DFT results

We ran r2SCAN on r2SCAN+rVV10 geometries on a free-standing ZrO2 slab (parent phase: polar orthorhombic Pca21, orientation: (111), cation layers: 6) (polar axis c, with 1 × (OH⁻ added on the positive face and H⁺ added on the negative face), doped with 1 Si for Zr per 46 Å² cell, dopants in the outermost cation layer at the polarization's positive face) (remark: not checked against measurements; sensitive to the arrangement of H) and found that its change on doping in the vacuum-level step (polarization's positive face minus polarization's negative face) is 0.28 eV.
We ran r2SCAN on r2SCAN+rVV10 geometries on a free-standing (-111) film of 6 cation layers cut from monoclinic (P21/c) Hf0.5Zr0.5O2 (Hf and Zr in alternate planes, with 2 H2O taken up on each face, doped with 1 La for Hf and 1 interstitial H per 44 Å² cell, dopants in the outermost cation layer at the face with the higher vacuum level before doping) (remark: not checked against measurements; sensitive to the arrangement of H) and found that its change on doping in the vacuum-level step (face with the higher vacuum level before doping minus face with the lower vacuum level before doping) is -0.22 eV.